compound; symmetry; system; theory; remark; saddle-point energy relative to the initial state [eV]
RhSi; Pnma, #62; single Si self-diffusion hop by the vacancy mechanism, d = 3.09 Å, Δ(x, y, z) = (0, -1, 0) in fractional coordinates; DFT (r2SCAN); "not checked against measurements; the jump passes through an intermediate minimum"; 0.92
IrSi; Pnma; jump of one host Si atom into a neighboring Si vacancy, 2.71 Å jump with fractional vector -0.36, -0.5, -0.13; DFT (PBEsol); "not checked against measurements; the crystal distorts easily, so it may depend on the cell; may depend on the cell's size"; 1.15
SiY; Cmcm, #63; single Si self-diffusion hop by the vacancy mechanism, d = 3.84 Å, Δ(x, y, z) = (0, 0, -1) in fractional coordinates; DFT (PBEsol); "not checked against measurements; not relaxed in its magnetic state"; 3.35
Mo; Im-3m; jump of one solute Sn atom into a neighboring Mo vacancy, 2.73 Å jump with fractional vector 0.5, 0.5, 0.5; DFT (r2SCAN); not checked against measurements; 0.60